Calculated properties

Compound  Space group  Case  Method  Result
W4Ag  No. 139  -  r2SCAN  DOS within ~0.2 eV of E_F 0.822 states/eV per atom; isotropically averaged Drude plasma energy 3.830 eV; basal-plane Drude plasma energy ħω_p 3.689 eV; Drude plasma energy ħω_p along the c axis 4.099 eV; (ρλ)_avg over directions 12.23 10⁻¹⁶ Ω m²; ρ_0λ within the basal plane 12.76 10⁻¹⁶ Ω m²
CaLaIn4  Imm2  -2% uniaxial strain along [100]  rVV10  DOS within ~0.2 eV of E_F 0.561 states/eV per atom